Simulation summary

1. Cu [Fm-3m], C-H pair (interstitial C and interstitial H), 108-site supercell: PBEsol on rescaled r2SCAN geometries (remark: not checked against measurements) binding energy of the lowest-energy configuration found (positive = attractive) 0.007 eV
2. Si(100)-(2×1), with one H on each dimer atom, band of the Si-H stretch of SiH bonded to three Si (3 modes per cell) at the reacting site before the step Si-H* + Hf(NEtMe)4 → Si-Hf(NEtMe)3* + HNEtMe, 1.2 nm² cell: rev-vdW-DF2 bond length averaged over the stretching bonds 1.505 angstrom
3. hydrogen interstitial defect in a-Ga-Zn-O, Ga/Zn = 5/1: HSE (remark: a learned potential made the glass; not checked against measurements; the RPA puts such levels lower in energy; some of its traps are shallow in r2SCAN, and may ionise in a larger cell) standard deviation of the ε(+1/-1) transition level across defect sites 0.17 eV, std. dev. of ε(+1/-1) across sites, each charge state taken after any hop to lower energy 0.17 eV
4. 0.25 ML O(hcp)/Ru(0001)-(2×2), O atom (bonded to C, and to Ru of the surface) of intact adsorbed CO2, surface coverage 0.99 nm⁻²: r2SCAN on r2SCAN+rVV10 geometries ground-state Bader charge of O -1.15 e, final-state partial charge on O from Bader analysis, including the charge of the core hole -0.71 e, change in adsorbate Bader electron population from the ground state to the core-hole state (overestimates electron transfer) 0.48
5. second transition state in the aqueous cleavage of the Si-Ge bond of Si(GeH3)(OH)2-GeH3 (a cluster model of SiGe) by HF2⁻ with NH4⁺, 3 further explicit waters, etchant at 1 mol/L, its parts already together, associative path; at this point: Si-Ge breaks: ωB97M-V/SMD//B3LYP-D4 WBI of the Si–Ge bond to the leaving group 0.34, IAO atomic charge at the Si centre 1.47 e, q_IAO(leaving Ge) -0.28 e
6. Ru at the Σ5 (210)[001] symmetric tilt grain boundary in fcc Ir, one solute atom per 0.83 nm²: GGA-PBEsol (remark: the same calculation in r2SCAN missed its lab check) ΔE_seg for the most stable segregation site, bulk Ir substitutional reference (negative = attractive) -0.01 eV
7. surface reaction Al(CH3)3Cl_ads → Al(CH3)3_ads + Cl_ads on single-crystal Mo(111): r2SCAN+rVV10//rev-vdW-DF2 (remark: the same calculation in rev-vdW-DF2 missed its lab check; no saddle, as the path falls straight to the products) energy of the highest point on the proposed path relative to the adsorbed reactant 0.06 eV
8. 4H-SiC [P63mc], B on C's site next to a vacancy of Si, 4H polytype, charge -3, on the Si site with 4 C at 1.88 to 1.89 Å and the C site with 4 Si at 1.88 to 1.90 Å, atom: Si with 3 C at 1.87 to 1.91 Å and 1 B at 1.95 Å, 1.9 Å from the defect: r2SCAN ΔSCF (remark: such values missed their lab check; the frozen core may make Si's shifts 10 to 20% too large) Si 2p binding energy shift with respect to the corresponding site in the pristine bulk -1.69 eV, Si 2p core-level shift with respect to the site-averaged pristine bulk value -1.67 eV, initial-state component of the silicon 2p XPS chemical shift, referenced to the same crystallographic site in the defect-free host -1.59 eV, final-state contribution to the Si 2p core-level shift relative to the same site in the perfect crystal -0.10 eV
9. formation of SbHF⁺ by gas-phase elimination of atomic F from the rearranged molecular ion SbHF2⁺: ωB97M-V//ωB97X-D3(BJ) (remark: not checked against measurements) ΔE of dissociation at 0 K 4.08 eV
10. Ni3Sn [Pmmn], with the a axis shorter than b: TASK (remark: not checked against measurements) areal ballistic conductance for transport normal to the (001) plane 0.760 ×10¹⁵ S/m², areal ballistic conductance for transport normal to the (100) plane 0.776 ×10¹⁵ S/m², areal ballistic conductance for transport normal to the (010) plane 0.675 ×10¹⁵ S/m², areal ballistic conductance for transport normal to the (110) plane 0.764 ×10¹⁵ S/m², areal ballistic conductance for transport normal to the (101) plane 0.816 ×10¹⁵ S/m², areal ballistic conductance for transport normal to the (011) plane 0.703 ×10¹⁵ S/m²
11. Al diffusion along the coincidence interface of Cu(111) with Ta-terminated WC-type TaN(0001), matched at 4:3 surface cells, rotated by 30°, TaN strained by -0.6% and -0.6%: r²SCAN (remark: this method missed its lab check; an idealized interface) E_seg relative to the most stable bulk Cu site (negative = bound) -0.18 eV
12. gas-phase dissociative ionization e⁻ + NiCp(allyl) → NiCp⁺ + allyl + 2 e⁻: B2GP-PLYP-D3(BJ)//ωB97X-D3(BJ) (remark: not checked against measurements; the double hybrid and the other functionals disagree) thermochemical reaction threshold ΔE(0 K) 10.76 eV
13. amorphous SiO2 film surface with an areal OH density of 4.1/nm², MoOF4 adsorbed on a full inhibitor layer of (dimethylamino)trimethylsilane (bound by SiMe3(NMe2) + H* → SiC3H9* + C2H7N; 2.8 per nm²), less one molecule per cell,, 1.45 nm² surface unit cell, gas-phase pressure of 10 Pa: transition-state theory on r2SCAN+rVV10 (remark: not checked against measurements; one patch of a glass that a learned potential made; the slab has a lower form; with estimated vibrations) log10 of the equilibrium fractional coverage by the intact molecule at 400 °C, ignoring reactions -6.9
14. gas-phase dissociation Sn(OtBu)2⁻ → Sn(OtBu) + OtBu⁻: ωB97M-V//ωB97X-D3(BJ) (remark: not checked against measurements) ΔE of dissociation at 0 K 2.48 eV
15. the aqueous cleavage of the Si-C bond of Si(CH3)3-CH3 (a cluster model of a low-k organosilicate) by HF2⁻, 3 further explicit waters, etchant at 1 mol/L, direct path with no adduct: PBE0-D3(BJ)/SMD//B3LYP-D4 (remark: this method missed its lab check; B3LYP-D4 and ωB97M-V disagree, so the saddle may be misplaced) maximum Gibbs energy rise from the reactants or any minimum to a later transition state at 25 °C 184.0 kJ/mol, base-10 logarithm of the per-bond Eyring rate in s⁻¹ at 25 °C and an etchant concentration of 1 mol L⁻¹ -19.4
16. ring-closed CH2CH2CH2CH2CH2CH adsorbed on the aluminum-terminated (110) face of Al3Ti: rev-vdW-DF2 (remark: this method missed its lab check) E_form using CH4 gas and H2 gas as references 4.10 eV
17. wurtzite GaN with compensating vacancies on 4.17% of the cation sites and compensating vacancies on 4.17% of the N sites, stress-free, Ga46N46 cell, lowest unconstrained path found for polarization reversal in 48 formula units: r2SCAN+rVV10 volume per cation site at the transition state 23.44 Å^3, c/a ratio in the transition-state geometry 1.652, computed energy band gap (at the transition state) 1.1 eV
18. freestanding Hf0.5Zr0.5O2 membrane with (110) faces and 8 cation layers, derived from the monoclinic P21/c polymorph, alternating Hf and Zr planes, 3 H2O adsorbed per 38 Å² cell on each surface: r2SCAN+rVV10 (remark: this method missed its lab check) surface formation energy (mean of both faces, relative to the crystal and free H2O at 0 K) -0.3 J m⁻², average adsorption energy E_ads per H2O molecule, referenced to the clean slab (negative if favourable) -1.653 eV
19. InGaZnO4 in a low-density amorphous state at 5.53 g/cm³, O atom (bonded to 3 In, 1 Ga and 1 Zn; to 2 In, 1 Ga and 1 Zn without the defect; 3.81 Å from the defect) at interstitial H (charge +1; as a hydroxyl; nearest metals Zn at 2.3 Å, Ga at 2.5 Å, In at 2.6 Å, Zn at 2.8 Å and In at 2.9 Å): HSE06 on r2SCAN geometries (remark: such values missed their lab check; a learned potential made the glass) C_Q(¹⁷O) -2.01 MHz
20. gaseous TiCl4(NMe3): PBE0-D3(BJ) distance from the central Ti to the ligand Cl atom 2.207 angstrom, distance from the central Ti to the ligand N atom 2.405 angstrom, intrinsic atomic orbital (IAO) charge of the central Ti atom 1.21 e, net Bader charge on the Ti center 2.10 e
21. tetragonal rutile SnO2, iron interstitial (Fe_i), defect conc. 1E20/cm3, q = +3, 5 unpaired e⁻, directional avg., excl. free-carrier scattering: PBEsol (partly with r2SCAN force constants) + T-matrix and Boltzmann transport (remark: the same calculation in r2SCAN missed its lab check on dopants that give free carriers; the defect's scattering is probably a little low; leaves out scattering by the defect's spin or reorientation; rough, as an atom is too loosely held to be harmonic) κ_L at 200 K 30.5 W m⁻¹ K⁻¹, κ_L at 400 K 17.5 W m⁻¹ K⁻¹, κ_L at 600 K 12.5 W m⁻¹ K⁻¹
22. polar orthorhombic (Pca21) ZrO2, film orientation (001), biaxial strain -1%, domain state: single, tensor axes: 1 = long axis, 3 = P direction from the fluorite reference: GGA-PBEsol (remark: not checked against measurements) C11 405 GPa, C22 381 GPa, C33 380 GPa, C23 135 GPa, C13 127 GPa, C12 172 GPa
23. SiO2 on Si(001), O atom (bonded to 2 Si at 1.62 to 1.63 Å with an angle of 131°; 3.3 Å from the defect's centre; 3.0 Å into the amorphous SiO2 from the interface) at a Si dangling bond (backed by three Si, a model of the Pb1 centre) with added SH (charge 0; 0.4 Å into the amorphous SiO2 from the interface) in a stack: PBEsol ΔSCF on HSE06 geometries (remark: atoms' shifts narrowly missed their lab check; one small model of the interface) O 1s binding energy shift with respect to the same atom without the defect 0.01 eV, O 1s core-level shift in the initial-state approximation, with respect to the same atom in the absence of the defect 0.15 eV, ΔE_B^final(O 1s), screening term only, vs. the same atom without the defect -0.14 eV
24. one Fe atom on free-standing monolayer 1H-MoS2 with two neighbouring empty S columns, where it lands, in a periodic sheet of 77 atoms: HSE06+rVV10 on r2SCAN+rVV10 geometries highest occupied level relative to vacuum on the atom side -5.86 eV, lowest unoccupied level relative to vacuum on the atom side -4.85 eV
25. Mg-doped wurtzite ZnO with Mg on 66.7% of cation sites, film orientation (0001), biaxial strain 0%, one Mg32Zn16O48 SQS, switching path: uniform, via layered hexagonal: r²SCAN (remark: the same calculation in r2SCAN+rVV10 missed its lab check; real films switch at far lower fields) intrinsic switching field from the maximum slope of the energy path, forward 20.5 MV/cm, intrinsic coercive field for backward switching, from the steepest slope of the energy path 20.5 MV/cm
26. clean Au(111), ordered monolayer of the carboxylic acid C13H26O2 (R-COOH → RCOO* + ½ H2, R = dodecyl), packing density 5.49 molecules/nm², 2 per supercell: rev-vdW-DF2 (remark: not checked against measurements; without the herringbone reconstruction) energy of reaction per attached molecule starting from the unfunctionalised substrate and the gas (negative if downhill) -0.73 eV, area-normalized reaction energy with respect to the uncoated substrate and the vapor (negative values favorable) -4.0 eV/nm², work function Φ of the uncoated substrate 5.47 eV
27. a-SiN:H with 20 at.% H (Si44N62H26 model), reaction Si-H + H2 → Si-H + H2 of one molecule with one Si-H bond, for the bond with the lowest-lying transition state identified: r2SCAN on r2SCAN+rVV10 geometries (remark: barely checked against measurements; the glass is a bond-switching model; probably about 0.2 eV too low, to judge by coupled cluster on molecules) E_TS − E(lowest state of the molecule beside the bond) 1.86 eV
28. the gas-phase dissociative ionization e⁻ + SnF4(OMe2) → SnF4⁺ + Me2O + 2 e⁻: ωB97M-V//ωB97X-D3(BJ) (remark: not checked against measurements) thermochemical reaction threshold ΔE(0 K) 14.94 eV
29. Rh [Fm-3m], interstitial O: GGA-PBEsol (remark: not checked against measurements; may not be converged with the cell's size) formation energy above that of the most favorable O site 0.00 eV
30. bare amorphous HfO2, tetrakis(ethylmethylamido)hafnium adsorbed, 1.19 nm² cell: ωB97M-V//r2SCAN+rVV10 (remark: not checked against measurements; crowded by its periodic images; one patch of a glass that a learned potential made; the adsorbed molecule has a nearly broken bond) adsorption energy of the intact molecule, negative when bound -3.98 eV
31. (111)-oriented CoSi2 with a bare surface ending in the atomic planes Si, Co, Si, surface Si atom (bonded to 3 Co and Si, and to W of the adsorbate; level with the adsorbate-free surface's top heavy atom; one of 2 alike) beside reacted W(CO)6 (split into C5O5W (on Co and Si) and CO (on Co)), surface coverage 0.91 nm⁻²: r2SCAN on r2SCAN+rVV10 geometries (remark: other products may be lower) ground-state Bader charge of Si 0.45 e, final-state partial charge on Si from Bader analysis, including the charge of the core hole -0.37 e, CLS_max − CLS_min for Si 2p3/2 over like atoms (initial state) 0.20 eV
32. homoepitaxial Ti cluster of 4 atoms on Ti(0001), most stable three-dimensional or standing geometry: GGA-PBEsol (remark: the program warned about an electronic state; the slab's magnetism may be an artefact) shortest Ti-Ti bond length in the cluster 2.50 angstrom, distance to the nearest surface Ti atom 2.69 angstrom, m_s of the cluster (Hirshfeld, net) 1.2 μB, cluster–support adhesion energy, E_adh (gas-phase cluster fixed in the adsorbed geometry as reference, positive for binding) 9.03 eV